First-principles data

With DFT-PBE, we obtain for a neutral vacancy on the silicon sublattice (V_Si) in P4 Si3 [I-43d, no. 220] (28-atom cell, Si-rich) a formation energy E_f of 0.65 eV. Calculations on Cu3 S1 Se3 V1 [R3m, no. 160] with PET-OMat-S (machine-learned potential) yield a V/N of 21.6 Å³ per atom. Calculations on a sheet of WTe2 [Pmn21] (1 layer) with optB88-vdW yield an electronic density of states near the Fermi level (within about 0.2 eV) of 0.172 states/eV per atom. With PW91, we obtain for Mg2SnGeN4 [Pc] (remark: doubtful: it includes the strain energy of another functional's geometry) a heat of formation of -0.46 eV atom⁻¹. With DFT-PBEsol, we obtain for the (11-20) surface of CdSnPAs [R3m] (8.5 Å film) a surface formation energy of 0.55 J/m². With r²SCAN+D3(BJ), we obtain for a sheet of rhombohedral Bi2Se3 [R-3m] (2 layers) a directional harmonic mean hole mass ⟨1/mh*⟩⁻¹ of 8.671 m₀. Calculations on the (100) face of tetragonal rutile vanadium dioxide (6.8 Å film) with DFT (LDA) (remark: doubtful) yield a surface formation energy of 1.21 J/m². Calculations on antimony at the selenium position (Sb_Se) in Mg6 S5 Se1 [P3m1, no. 156] (1 in 4) with DFT-PBE (remark: doubtful: it includes the strain energy of another functional's geometry) yield a substitution energy of 3.42 eV. With DFT-PBEsol, we obtain for the (100) surface of In3Al2P5 [I-4m2] (8.1 Å film) a CBM depth below vacuum of 4.18 eV. Calculations on cadmium at the indium position (Cd_In) in ordered In0.5Ga0.5S [R3m, no. 160] (1 in 7) with PET-MAD-S 1.6 (machine-learned potential) (remark: doubtful: it includes the strain energy of another functional's geometry) yield a substitution energy of 0.75 eV. Calculations on ordered PtS0.5SeTe0.5 [Pm, no. 6] with optB88-vdW (remark: doubtful: it relaxed to a cell whose proportions differ from the given one's by over 8%) yield an electronic density of states near the Fermi level (within about 0.4 eV) of 0.227 states/eV per atom. With DFT-PBE, we obtain for an ultrathin sheet of Hf1 Se1 Te1 [P3m1, no. 156] (2 layers) (remark: doubtful: it includes the strain energy of another functional's geometry) an energy of cleavage of -0.06 J/m². With DFT-PBEsol, we obtain for the (010) face of Ta-W compound TaW [Cmmm, no. 65] (13.7 Å film) a surface formation energy of 3.01 J/m². Calculations on an ultrathin sheet of Bi1 Sb1 Se2 Te1 [R3m, no. 160] (3 layers) with PBE+D3(BJ) (remark: doubtful) yield an ionization potential (IP) of 5.52 eV. Calculations on an ultrathin sheet of Ga6 S1 Se2 Te3 with DFT-r2SCAN (remark: doubtful) yield a CBM depth below vacuum of 4.01 eV. Calculations on Pb4SnSe5 (lead tin selenide) [C2/m, no. 12] with DFT-PBEsol yield a cell length a of 7.431 Å, a b of 4.290 Å and a lattice parameter c of 17.71 Å. With DFT-PBE, we obtain for K substituting for Cs in tetragonal CsHF2 [I4/mcm] (1 in 8) a cell length a of 6.197 Å, a lattice parameter c of 7.805 Å, a mean distance between the dopant and its 8 nearest neighbours of 2.944 Å and an atomic volume change ΔΩ/Ω0 of -3.252 %. With HSE06@PBE, we obtain for Ge1 Si2 [C2/m, no. 12] a theoretical widest band gap in the vicinity of the Fermi level of 1.225 eV and a theoretical electronic gap between occupied and empty levels of 1.225 eV. Calculations on tellurium at the bromine position (Te_Br) in ordered NaBr0.75Cl0.25 [Pm-3m, no. 221] (16.7% Te) with DFT-PBE yield a cell length a of 6.041 Å, a mean distance between the dopant and its 6 nearest neighbours of 3.104 Å and an atomic volume change ΔΩ/Ω0 of 3.803 %. With DFT-HSE06, we obtain for the (110) face of zincblende boron phosphide [F-43m, no. 216] (6.4 Å film) a CBM depth below vacuum of 4.86 eV. With r²SCAN+D4, we obtain for Si substituting for Ga (site 3 of 4) in Ga4AsSb3 [R3m] (25% Si) an electronic density of states near the Fermi level (within about 0.4 eV) of 0.230 states/eV per atom. Calculations on tantalum at the titanium position (Ta_Ti) (site 2 of 2) in Ti3VSi8 (titanium vanadium silicide) [C222, no. 21] (1 in 6) with rev-vdW-DF2 (remark: doubtful: it includes the strain energy of another functional's geometry) yield a substitution energy of 0.34 eV. With PET-OMat-S (machine-learned potential), we obtain for zinc at the beryllium position (Zn_Be) in Be4NiSi (beryllium nickel silicide) [F-43m, no. 216] (1 in 16) a substitution energy of 1.08 eV. Calculations on the (110) face of Ru-Fe compound RuFe [Pm-3m, no. 221] (8.4 Å film) with DFT-PBE yield a mean nearest-neighbor separation of 2.533 Å, a slab thickness between the outermost nuclei of 6.582 Å and a shortest interatomic distance d_min of 2.489 Å. Calculations on a neutral vacancy on the aluminum sublattice (V_Al) in ordered In0.5GaAl0.5O3 [R3, no. 146] (40-atom cell) with HSEsol yield a theoretical widest band gap in the vicinity of the Fermi level of 3.073 eV, a theoretical electronic gap between occupied and empty levels of 0.480 eV, a total spin magnetic moment of the cell of 3 Bohr magnetons and a largest local magnetic moment (spin contribution) of 0.515 Bohr magnetons. Calculations on a (001) film of Sr2VO4 (about 13 Å thick) with DFT-HSE06 (remark: doubtful: this k-mesh is coarse for a metal) yield a workfunction of 2.24 eV. With DFT-PBE, we obtain for silicon at the gallium position (Si_Ga) in Ga2MoO6 (gallium molybdenum oxide) [P4_2/mnm, no. 136] (1 in 8) (remark: doubtful: the moment doesn't fit the electron count, so bands are partly filled on this k-mesh) a total spin magnetic moment of the cell of 0.531 Bohr magnetons and a largest local magnetic moment (spin contribution) of 0.260 Bohr magnetons. Calculations on InGaAsSb [Pmm2] with DFT-HSE06 (remark: doubtful: the step to a band edge, which was taken from another method's bands, may not hold here) yield a theoretical electronic gap between occupied and empty levels of 0.000 eV. Calculations on the (010) surface of In2AlAs2Sb [Imm2] (6.5 Å film) with DFT-PBEsol yield a mean nearest-neighbor separation of 2.610 Å, a slab thickness between the outermost nuclei of 4.955 Å and a shortest interatomic distance d_min of 2.510 Å. With DFT-PBEsol, we obtain for nitrogen at the oxygen position (N_O) (site 1 of 2) in ordered Hf0.5Zr0.5SiO4 [I-4, no. 82] (1 in 16) (remark: doubtful) a largest local magnetic moment (spin contribution) of 0.500 Bohr magnetons. With WC, we obtain for rutile-type molybdenum dioxide a heat of formation of -2.05 eV atom⁻¹. In the lab, MoO2 (P42/mnm) shows a formation enthalpy of -130 kcal/mol (tetragonal, TiO2 type, 298 K). Calculations on the (100) surface of CuAs2 [Pnnm] (9.5 Å film) with PW91 yield an electronic density of states near the Fermi level (within about 0.2 eV) of 0.371 states/eV per atom.